Calculated properties

eta-Hf3N2 (R-3m) (+2% biaxial strain in the (0001) plane) was studied in DFT-LDA, where its average volume per atom equals 13.6 Å³ per atom.